{"compound": "rutile TiO2 with 1 Zr for Ti in 8 formula units", "system": "(101) film clamped to the lattice of MoO2, space group P1", "method": "r2SCAN+rVV10", "remark": "not checked against measurements; for one orientation of the dopants", "mean bond distance around Ti [Å]": 1.953, "shortest Ti–ligand distance [Å]": 1.842, "effective co-ordination number of titanium": 5.4, "largest titanium shift from the ideal position [Å]": 0.23, "mean bond distance around Zr [Å]": 2.094, "shortest Zr–ligand distance [Å]": 2.057}